Crystal	Symmetry	Method	Total magnetic moment per atom [Bohr magnetons per atom]
Br2ClRb	Pnma	r2SCAN+rVV10	0.00
AsCsIr	P4/nmm	r2SCAN+rVV10	0.00
BrClI	P-1	rev-vdW-DF2	0.00
Sr2MgMoO6	I4/m	r²SCAN	0.00
Ag3Al2Y	P6/mmm	r²SCAN	0.00
C15 LaPt2	Fd-3m	r²SCAN	0.00
Na2S2	Pnnm	r²SCAN	0.00
CaP2Se6Sn	P-1	r²SCAN	0.00
Sc9B4C3	R-3m	r²SCAN	0.01
CsCuCd2Se3	Ama2	r2SCAN+rVV10	0.00
BeCd2O7Si2	P-42_1m	r²SCAN	0.00
Pb3Po4Sn	Pm-3m	r²SCAN	0.00